Simulation summary

According to rev-vdW-DF2, splitting of chemisorbed SiH3I into adsorbed SiH3 and an iodine adatom on Si-terminated NbSi2(10-12) (remark: this method missed its lab check; it probably has a faster way to split) has a transition-state energy relative to the adsorbed reactant of 0.18 eV and a saddle-point energy with respect to the gaseous reactant of -0.33 eV. According to HSE06 (relaxed in HSE06), a molecule of O2 occupying an interstice of an amorphous InGaZnO4 network quenched at 270 kelvin per picosecond (site beside a cavity, triplet O2 when q = 0, no metal–O bond at either end) (remark: a learned potential made the glass; not checked against measurements, and a related check on crystals missed; one site in one model; includes a lasting rearrangement of the glass) has a (-/0) level's depth below the conduction band minimum of 0.64 eV.